DFT results

1. perovskite SrTiO3 with 4 Ba for Sr in 8 formula units, one quasi-random cell, stress-free, space group Cc, pseudocubic axes a ≤ b ≤ c: DFT (PBEsol) (remark: not checked against measurements; omits the quantum motion that keeps real SrTiO3 non-polar; includes local shifts around the defects) mean polar displacement of Ti along a 0.071 Å, mean polar displacement of Ti along b 0.071 Å, mean polar displacement of Ti along c 0.087 Å